## wet-etch scission of the Si-N bond in the silicon-rich nitride cluster Si(SiH3)3-NHSiH3 by HF2⁻, extra explicit waters: 3, etchant: 1 M, mechanism: associative
ωB97M-V/SMD//B3LYP-D4 results
remark: this method missed its lab check
ΔG(separated reactants → reactant complex) at 25 °C: 29.6 kJ/mol
Gibbs free energy difference ΔG at 25 °C of transition state 1 (Si-F formation accompanied by H transfer) with respect to the sum of the isolated reactants: 44.7 kJ/mol
ΔG of the adduct intermediate with respect to the separate reactants at 25 °C: 1.4 kJ/mol
product-complex free energy at 25 °C, referenced to the free reactants: -18.1 kJ/mol

## P21/c-phase ZrO2 with 6.25% of the cation sites taken by Y and 3.12% of the anion sites taken by Cl, fully relaxed Zr30Y2O62Cl2 supercell, one special quasi-random structure
DFT-HSE06 results
mean static relative permittivity at constant strain: 19.9
lowest eigenvalue of the clamped static dielectric tensor: 17.0
intermediate principal clamped static permittivity ε^S: 20.8
largest principal static dielectric constant at fixed strain: 21.8

## gas-phase oxidative addition of SiH2Cl2 to Mo(CH2CHCHCH2)2 to form Mo(CH2CHCHCH2)2(SiH2Cl)Cl
PW6B95-D3(BJ)//ωB97X-D3(BJ) results
remark: the same calculation in ωB97M-V missed its lab check on transition metals' reaction enthalpies
ΔH_r(T = 298 K): -136.5 kJ/mol

## 16-formula-unit rock-salt MgO supercell with 1 B_Mg and 1 Li_Mg, lowest-energy configuration found, zero stress, space group Cm, pseudocubic axes with a ≤ b ≤ c
DFT (LDA) results
remark: the same calculation in r2SCAN+rVV10 missed its lab check
soft TO mode frequency for E ∥ a: 446 cm^-1
polar soft-mode frequency ω_SM along b: 446 cm^-1
wavenumber of the soft transverse optical phonon polarised along c: 396 cm^-1
Δε_soft/ε_ion along a: 0.12
soft-mode fraction of the ionic dielectric constant along b: 0.12
soft-mode share of the c-axis lattice permittivity: 0.12

## tetragonal strontium titanium oxide, Au incorporated on the Ti sublattice, charge -1, atom: Sr with 12 O at 2.59 to 3.16 Å, 3.4 Å from the defect
DFT-r2SCAN results
net Bader charge on Sr in the ground state: 1.62 e
change in Sr Bader charge relative to the perfect crystal: -0.01 e

## free-standing defect-free h-BN monolayer with one Ta adatom, at 6% biaxial tensile strain, at the saddle point for penetration through the sheet
r2SCAN+rVV10 results
E_def of the sheet: 13.05 eV

## amorphous In-Ga-O with In:Ga = 1:1, O atom (bonded to 4 In and 1 Ga; 3.23 Å from the defect) at an O vacancy holding one H (charge -1; as H on metal; the missing O was bonded to 1 In and 2 Ga; nearest metals Ga at 1.6 Å, Ga at 1.6 Å, In at 2.3 Å, In at 3.4 Å and Ga at 3.6 Å)
HSE06 on r2SCAN geometries results
remark: such values missed their lab check; a learned potential made the glass; metals trap two of the electrons, and in HSE06 such forms are almost never as stable as charge +1; the sign means little, as η is near 1
¹⁷O quadrupolar coupling constant C_Q: 2.04 MHz

## C2H4* dissociation to CH2CH* + H* on the HfN(100) surface exposing both Hf and N
rev-vdW-DF2 results
C-H bond length in the transition state (breaking bond): 1.76 Å
imaginary frequency of the transition state (magnitude, rigid slab): 621 cm^-1
Bader charge on the adsorbate in the transition state (net): -1.05 e
ΔZPE‡ (forward): -0.12 eV

## the reaction HCHO* → CH2* + O* on Mo(110) precovered with 6.2 Br per nm², 1.12 nm² cell
optB88-vdW//rev-vdW-DF2 results
remark: the same calculation in rev-vdW-DF2 missed its lab check on clean surfaces' barriers
intrinsic activation energy of the surface step, from the adsorbed reactant: 0.29 eV
reverse activation energy relative to the separately adsorbed products: 2.11 eV
transition-state energy relative to that on the clean surface, both referenced to the gas phase: 0.53 eV

## m-zirconium oxide, Si-vacancy pair (Si(Zr)–V(O)), charge +1, spin 1/2, on the O site with 3 Zr at a mean 2.09 Å, about C1 symmetry, nucleus: Si with 4 O at 1.66 to 1.70 Å, part of the defect, 3.36 Å from the atom with the most spin
DFT-HSE06 results
remark: this charge is never the stable one
N↑ − N↓ in the atom's Voronoi cell: 0.011 electrons
p-projected spin magnetization within the atom's PAW sphere: -0.001 electrons
d-orbital spin population in the atom's PAW sphere: 0.001 electrons

## isolated slab with 6 metal-atom layers built from bulk P21/c HfO2 in the (111) orientation, clean surfaces, 2 Al substituting for Hf and 1 O vacancy per 49 Å² cell, dopants in the subsurface (second) cation layer
PBEsol on r2SCAN+rVV10 geometries results
remark: the same calculation in r2SCAN+rVV10 missed its lab check
Al segregation energy ΔE_seg (mid-film reference, negative when energetically preferred): -0.416 eV per Al

## crystalline silicon (Fd-3m) doped to 1.5×10²¹ cm⁻³ with substitutional zinc (3.12 atomic percent), non-SOC calculation, ordered array of neutral impurities, host at its undoped r2SCAN lattice constants
TASK on r2SCAN geometries results
remark: not checked against measurements; the band is ill-defined at some k-points; the Fermi level is uncertain
Fermi level position below the valence band maximum: 0.727 eV
E_C − E_F: 1.454 eV